First-principles data

Compound  Symmetry  Case  Functional  Remark  Result
Ga4AlPAs4  No. 160  -  r2SCAN-L  -  conduction-band effective mass 0.08 m_0
MgSn2Pb2Se5  No. 160  on the lattice of Pb2Sn2MgS5  HSE06 hybrid DFT  -  theoretical electronic band gap 0.0 eV
Hf6SnBi2  P-62m  -  TM  -  density of states within about 0.2 eV of the Fermi energy 0.411 states/eV per atom
Cu5Fe3  No. 10  -  HSE06 hybrid DFT  doubtful: it includes the strain energy of another functional's geometry  ΔE_f 0.3 eV atom⁻¹
HgAg2SiS4  No. 31  -4.5% biaxial strain in the (001) plane  evGW0@r2SCAN  -  strong-absorption onset (α = 10 μm⁻¹) 2.939 eV; R(589 nm) 22.33 %; refractive index at 589 nm 2.791; k at 589 nm 0.044; refractive index at 193 nm 2.502; k at 193 nm 1.485
CoMn  P3m1  +2.4% biaxial strain in the (10-10) plane  DFT (PBEsol)  doubtful  strain energy 15.24 meV atom⁻¹
VTaGe  No. 74  -  HSE06 hybrid DFT  -  lowest optical phonon frequency at Γ (imaginary shown as negative) 104.7 cm-1
Ti3Se4  No. 176  -  r2SCAN meta-GGA  -  density of states within about 0.4 eV of the Fermi energy 0.547 states/eV per atom
CuSrTeO6  No. 163  +2.4% biaxial strain in the (0001) plane, other dimensions held  PET-OMat-S (machine-learned potential)  -  strain energy 12.44 meV atom⁻¹; mean in-plane normal stress in the tension-positive convention 5.524 GPa
PbMgLa2O5  Immm  -  MACE-MPA-0 (machine-learned potential)  without LO-TO splitting  highest Γ-point phonon frequency 672 cm-1
MoCuSe4  No. 2  P-1 order with 0% unlike pairs  DFT (PBEsol)  -  lattice constant a 5.326 Å; lattice constant b 6.245 Å; lattice constant c 7.046 Å; density 6.774 g/cm3; mean nearest-neighbour (NN) spacing 2.431 Å
ordered Mg0.5Hg0.5Te  No. 31  +1.5% uniaxial strain along [010], other dimensions held  r2SCAN meta-GGA  -  conduction-band effective mass 0.10 m_0